a-InGaZnO4 obtained at a quenching rate of 270 K ps⁻¹, 10 O atoms (those within 4 Å of the defect) at interstitial H (charge -1; as H on metal; nearest metals Zn at 1.6 Å, Ga at 2.4 Å, Ga at 2.6 Å, Zn at 3.3 Å and Zn at 3.4 Å) / r2SCAN (remark: not checked against measurements; a learned potential made the glass; usually not the lowest form at this charge; includes a lasting rearrangement of the glass; without the cell's charged background, about 0.2 eV higher per unit of positive charge) / mean O 1s binding energy shift in the initial-state approximation, relative to the same atoms without the defect: -0.08 eV